DFT results

* a-InGaZnO4 (cooling rate 270 K/ps), O atom (bonded to 1 In and 2 Ga; 3.28 Å from the defect) at interstitial H (charge +1; as a hydroxyl; nearest metals Ga at 2.4 Å, Ga at 2.6 Å, In at 2.7 Å, In at 2.8 Å and Ga at 2.9 Å): r²SCAN (remark: not checked against measurements; a learned potential made the glass; without the cell's charged background, about 0.2 eV higher per unit of positive charge; with the core hole its sign may differ) initial-state O 1s binding energy relative to the average for oxygen in the defect-free film -0.13 eV, initial-state contribution to the O 1s binding energy shift, referenced to the same atom with no defect present 0.10 eV